Calculated properties

F$_{8}$Li$_{2}$PaSr (space group I-4, #82) by r2SCAN meta-GGA → V$_{zz}$ at the Sr nucleus -3.00 ×10²¹ V/m², η$_{Q}$(Sr) 0.00, Sr NQCC (absolute value) 22.1 MHz, highest-frequency Sr NQR line 3.69 MHz
Ag$_{2}$SrY (space group P4/mmm, #123) by r2SCAN meta-GGA → V$_{zz}$ at the Sr nucleus -4.27 ×10²¹ V/m², η$_{Q}$(Sr) 0.00, Sr NQCC (absolute value) 31.5 MHz, highest-frequency Sr NQR line 5.25 MHz, V$_{zz}$ at the Y nucleus 2.95 ×10²¹ V/m², η$_{Q}$(Y) 0.00
ScRh3B2 (space group P6/mmm) by r2SCAN meta-GGA → V$_{zz}$ at the Sc nucleus 0.44 ×10²¹ V/m², η$_{Q}$(Sc) 0.03, Sc NQCC (absolute value) 2.36 MHz, highest-frequency Sc NQR line 0.506 MHz, V$_{zz}$ at the Rh nucleus 3.65 ×10²¹ V/m², η$_{Q}$(Rh) 0.20
CrO$_{7}$P$_{2}$Zn (space group P-1, #2) by r2SCAN+U → V$_{zz}$ at the Zn nucleus 5.72 ×10²¹ V/m², η$_{Q}$(Zn) 0.49, Zn NQCC (absolute value) 16.9 MHz, highest-frequency Zn NQR line 4.85 MHz, V$_{zz}$ at the Cr nucleus 1.43 ×10²¹ V/m², η$_{Q}$(Cr) 0.60